amorphous multicomponent oxide with In, Ga and Zn cations in a mole ratio of 3:2:1, Zn atom (bonded to 5 O at 1.97 to 2.16 Å), non-defective cell, melt-quench realization 4 by r2SCAN with semicore states (remark: such values missed their lab check; a learned potential made the glass) -> nuclear quadrupole coupling constant C_Q of ⁶⁷Zn 9.2 MHz
α-quartz SiO₂, iridium interstitial, charge 0, spin 1/2, about C1 symmetry, nucleus: O with 2 Si at 1.61 to 1.63 Å, 2.71 Å from the atom with the most spin by HSE06 hybrid DFT -> site-projected net spin of p character (PAW sphere) 0.024 electrons
Mo(100) without adsorbates, recoil ejection of Mo from the surface, primary knock-on atom: outermost Mo with 9 Mo–Mo bonds to the surface, 6.766 eV along the outward normal, 0.79 nm² simulation cell, 0 K, one trajectory by r2SCAN molecular dynamics -> potential energy change at 167.36 fs 5.87 eV, potential energy change at 209.36 fs 6.05 eV, potential energy change at 269.36 fs 6.06 eV
Rh(cod)Cp adsorbed on Rh(111) precovered with 7.6 O per nm², 1.57 nm² cell, cod: 1,5-cyclooctadiene by optB88-vdW//rev-vdW-DF2 (remark: the same calculation in rev-vdW-DF2 missed its lab check on clean surfaces; the layer has a lower arrangement that the search missed; the search may have missed a lower arrangement of the layer) -> change in adsorbate binding energy from the clean surface (positive = weakened, negative = strengthened) -0.09 eV